DFT results

[r2SCAN meta-GGA] low-density amorphous structure of InGaZnO4 at 4.75 grams per cubic centimetre, O atom (bonded to 2 Ga and 1 Zn; 3.10 Å from the defect) at interstitial H (charge -1; as a hydroxyl; nearest metals Ga at 2.4 Å, Zn at 2.6 Å, In at 2.6 Å, Ga at 3.0 Å and Ga at 3.1 Å) (remark: such values missed their lab check; a learned potential made the glass; metals trap two of the electrons, and in HSE06 such forms are almost never as stable as charge +1; includes a lasting rearrangement of the glass; the sign means little, as η is near 1): ¹⁷O quadrupole coupling C_Q (eQV_zz/h) = -5.09 MHz, quadrupolar asymmetry = 0.91